r2SCAN+rVV10 run on BiCuS in Pnma finished: bulk modulus = 55 GPa
r2SCAN run on VCo4Zn3 in P4/mmm finished: E_form = -0.04 eV atom⁻¹
r2SCAN run on Li3BiS3 in R-3 finished: high-frequency dielectric constant ε_∞ = 5.94, lowest zone-center optical phonon frequency = 49 1/cm, highest phonon frequency at Γ with the non-analytical term correction = 419 1/cm, mean wavenumber of the polar vibrational modes = 111 1/cm
anisotropic Eliashberg theory in PBEsol run on Ti4CN3 in Pm-3m finished: superconducting critical temperature T_c (anisotropic Migdal–Eliashberg) = 4.2 K
HSE06 run on SmIO5 in C2/c finished: volume per atom = 14.2 Å³ per atom
r2SCAN, harmonic run on HfNi2B2 in I4/mmm finished: min ω_opt(Γ) (r2SCAN, < 0 if imaginary) = 161 1/cm, largest vibrational wavenumber at the Brillouin-zone centre (r2SCAN, LO shift omitted) = 701 1/cm, r2SCAN frequency of the softest cell-doubling mode (imaginary shown as negative) = 108 1/cm, r2SCAN imaginary soft-mode frequency (most negative value, 0 if none) = 0 1/cm, maximum phonon wavenumber at the r2SCAN level = 701 1/cm, mean vibrational frequency from the r²SCAN functional = 330 1/cm
r2SCAN+rVV10, from the Fermi surface run on CsTl4Sb2 in R-3m finished: mean plasma frequency = 3.41 eV
r2SCAN run on (301)-oriented tetragonal Na2ZnSnS4 surface finished: surface energy γ = 0.44 J/m^2
HSE06 run on MgCN2 in R-3m finished: theoretical smallest direct gap = 5.89 eV
HSE06 run on BaCaFeN2 in C2/m finished: theoretical band gap = 1.70 eV
r2SCAN run on Ca4GeO6 in R-3c finished: max. principal κ_L (300 K, BTE, r2SCAN) = 6.86 W m⁻¹ K⁻¹
phonons alone in r2SCAN, at 300 K run on Sc5Se6 in C2/m finished: electron MFP at 300 K (r²SCAN, incl. SOC correction if any) = 5.1 nm, phonon-limited electrical resistivity at 300 K (r2SCAN, including any spin-orbit correction) = 35.41 μΩ cm
r2SCAN+rVV10 run on SnP3 in R-3m finished: mass per unit volume = 4.21 g/cm^3, decomposition energy (negative if stable) = 5 meV/atom, cohesive energy = 3.57 eV atom⁻¹, total DOS at the Fermi energy = 0.22 per eV per atom [expt.: density = 4.1 g/cm³ (273 K)]
r2SCAN with the gap of HSE06, with independent particles run on Cd4ZnTe5 in I-4 finished: max. principal RI (λ = 1550 nm) = 2.73
r2SCAN run on SnGeSi2 in I-42d finished: volume per atom = 24.1 Å³ per atom
strained cells' stresses (r2SCAN+rVV10) run on ZnAl2GeN4 in I-42m finished: longitudinal elastic constant c_l (input to AMSET) = 358 GPa